First-principles data

* Pb4Hf3O10 (space group I4/mmm): MACE-MPA-0 (machine-learned potential) (remark: without LO-TO splitting) ω<sub>max</sub>(Γ) 724 cm-1
* Fe<sub>7</sub>Pb (space group No. 139): HSE03 net magnetic moment μ 2.46 μB/atom